DFT results

Within r2SCAN+rVV10//rev-vdW-DF2, CoH(PF$_3$)$_4$_ad → CoH(PF$_3$)$_3$_ad + PF$_3$_ad on I-precovered CoSi$_2$(111) (Si-term., 4.7 I_ad/nm²) (simulation cell of 1.49 nm² in the surface plane) (remark: the same calculation in rev-vdW-DF2 missed its lab check on clean surfaces' barriers; only an estimate, as no saddle converged) is found to have a forward activation barrier from the adsorbed reactant of 2.22 eV, a transition-state level on the energy profile, with the gas-phase reactant as zero of 1.64 eV and a transition-state destabilization relative to the clean surface, both energies referenced to the gas (positive = less stable) of 0.35 eV.